First-principles data

| Compound | Symmetry | Functional | Remark | Mixing energy relative to Bi2S2Te and Sb2S2Te in the R3m structure [meV per atom] |
|---|---|---|---|---|
| Bi3 S4 Sb1 Te2 | Cm | PET-OMAD-S+D3(BJ) (machine-learned potential) | doubtful: the cell and its end members may not have kept one structure | -6.215 |
| BiSbS2Te | Cm | PBEsol+D3 | doubtful: it includes the strain energy of another functional's geometry | 1.403 |